Calculated properties

[HISS] a-In-Ga-O (In:Ga = 1:2) containing an H_i defect, Δμ = 0 relative to ½H₂, E_F = CBM, sample 8 with 180 atoms (remark: a learned potential made the glass; not checked against measurements; includes a lasting rearrangement of the glass): formation energy at the most stable site (charge -1, as a hydroxyl beside two trapped electrons) = -0.35 eV
[HSE06 (relaxed in HSE06)] a-Sn-Zn-O (Sn:Zn = 1:1) containing an H_i defect, Δμ = 0 relative to ½H₂, E_F = CBM, sample 6 with 155 atoms (remark: a learned potential made the glass; not checked against measurements): formation energy at the most stable site (charge +1) = -1.17 eV, formation energy at the most stable site (charge -1, counting only the hydride at -1) = 0.93 eV
[HISS] interstitial H in amorphous In-Hf-Zn oxide (In:Hf:Zn = 3:1:2), 145-atom sample no. 1, Fermi level at the conduction band minimum, against ½H2 (remark: a learned potential made the glass; not checked against measurements): formation energy at the most stable site (charge +1) = -0.48 eV, formation energy at the most stable site (charge -1, counting only the hydride at -1) = -0.44 eV, formation energy at the most stable site (charge -1, as a hydroxyl beside two trapped electrons) = -1.16 eV
[HISS] interstitial H in amorphous In-Ga-Zn oxide (In:Ga:Zn = 1:1:4), 156-atom sample no. 2, Fermi level at the conduction band minimum, against ½H2 (remark: a learned potential made the glass; not checked against measurements): formation energy at the most stable site (charge -1, counting only the hydride at -1) = 0.25 eV